low-density a-InGaZnO4 (ρ = 4.75 g/cm³), O atom (neighbours Ga at 1.87 Å (which has 4 O), In at 2.13 Å (4 O), In at 2.15 Å (4 O); 3.08 Å from the defect) at an O vacancy (charge +1; the missing O was bonded to 1 In, 1 Ga and 1 Zn; nearest metals Zn at 1.9 Å, In at 2.1 Å, Ga at 2.1 Å, Ga at 3.1 Å and Zn at 3.7 Å) / r²SCAN (remark: not checked against measurements; a learned potential made the glass; this form is never the stable one in HSE06) / ¹⁷O Fermi contact term -104 MHz / smallest-magnitude principal component of the oxygen-17 hyperfine interaction -90.0 MHz / ¹⁷O HFC tensor principal value of intermediate magnitude -90.0 MHz / largest-magnitude principal component of the oxygen-17 hyperfine interaction -131 MHz
oxygen vacancy near the a-SiO2/a-InGaZnO4 interface (model 2), 3.2 Å from interface 1 on the amorphous InGaZnO4 side / r²SCAN (remark: one site in one model; the glass itself may hold the carrier; a nearby site is lower; a lower state of another sort isn't counted; a lower structure may be missing; the same calculation in HSE06 missed its lab check) / E(+2/0) − E_V, with E_V of amorphous InGaZnO4 1.36 eV
cyclo[CH2CHCHCHCHCH] adsorbed on Si-terminated Mo3Si(110) / RPBE//rev-vdW-DF2 (remark: the same calculation in rev-vdW-DF2 missed its lab check) / formation energy ΔE_f with respect to gaseous CH4 and H2 7.45 eV
gaseous ZrCl2(OMe), name: dichloro(methoxo)zirconium / binary-encounter-Bethe (BEB) theory on Hartree-Fock orbitals with an ωB97M-V threshold (remark: not checked against measurements; Hartree-Fock's electronic state may differ from DFT's) / maximum total EI cross section 14.5 Å² / position of the maximum in the electron ionisation cross-section 74 eV
zinc and hafnium co-doped GaN, hexagonal BN-like polymorph with planarity enforced, 4.17% and 4.17% of cation sites respectively, fully relaxed, single Ga44Zn2Hf2N48 SQS / r²SCAN (remark: the same calculation in HSE06 missed its lab check) / theoretical E_gap (counting any defect levels) 1.79 eV
polar orthorhombic HfO2 containing Si on 3.12% of cation sites and uncompensated V_O on 1.56% of O sites, fully relaxed, single Hf31SiO63 SQS / HSE06 (remark: not checked against measurements) / theoretical E_gap (counting any defect levels) 2.44 eV
Hf2Al3 (#43), after r2SCAN structural relaxation, unit cell with c < a < b / HSE06 / G/A (ballistic) across (001) 0.489 ×10¹⁵ S/m² / G/A (ballistic) across (100) 0.378 ×10¹⁵ S/m² / G/A (ballistic) across (010) 0.326 ×10¹⁵ S/m² / G/A (ballistic) across (110) 0.353 ×10¹⁵ S/m² / G/A (ballistic) across (101) 0.454 ×10¹⁵ S/m² / G/A (ballistic) across (011) 0.468 ×10¹⁵ S/m²
tetragonal (P42/nmc) HfO2 with Y on 12.5% of the cation sites and compensating vacancies on 3.12% of the O sites, with the dopants clustered on neighbouring sites, unstrained Hf28Y4O62 supercell / r2SCAN+rVV10 (remark: not checked against measurements) / min(a_pc, b_pc, c_pc) 5.082 Å / intermediate pseudocubic lattice parameter 5.090 Å / longest cell edge in the pseudocubic setting 5.158 Å
SiO2 layer on the (001) surface of germanium, mean line of the regular O atoms inside the amorphous SiO2 in a stack / HSE06 ΔSCF (remark: one small model of the interface) / O 1s BE (vs. Ge VBM, calibrated to one measured peak) 532.10 eV
alpha-Al2O3 (#167), fluorine–hydrogen complex (F_O–H_i), charge +1, spin 1/2, about C1 symmetry, nucleus: O with 4 Al at 1.87 to 1.97 Å and 1 H at 2.06 Å, 2.06 Å from the atom with the most spin / HSE06 (remark: this charge is never the stable one) / ¹⁷O HFC principal value A_ii (lowest in magnitude) -26.7 MHz / oxygen-17 hyperfine interaction tensor eigenvalue with the middle absolute value -26.7 MHz / ¹⁷O HFC principal value A_ii (greatest in magnitude) -52.7 MHz / core spin-polarisation contribution to A_iso(¹⁷O) 6.40 MHz
reaction Ir(MeCp)(chd)* → Ir(cyclo[C(CH2)CHCHCHCH])(chd)* + H* on Ir(111) precovered with 7.4 O per nm², 1.61 nm² cell, chd: 1,3-cyclohexadiene / harmonic transition-state theory on optB88-vdW//rev-vdW-DF2 (remark: the same calculation in rev-vdW-DF2 missed its lab check on clean surfaces' barriers; the barrier may be too high, as the path starts above the reactants' lowest state; any barrier to entering the layer is left out; may be too fast, as any rise to the separated fragments isn't counted) / log10 of the reactive sticking probability at 300 °C, assuming no blocking by the layer -4.9
gas-phase reaction Si(OCH3)3(CH2CH2CH3) + Si(O)(OSiH3)2 → Si(OCH3)(OSiH3)2(OSi(OCH3)2(CH2CH2CH3)), second reactant: a molecular model of a silanone, which is an Si=O; surface modeled: silica / PBE0-D3(BJ)//ωB97X-D3(BJ) (remark: not checked against measurements) / Δ_rH(298 K) -338.4 kJ/mol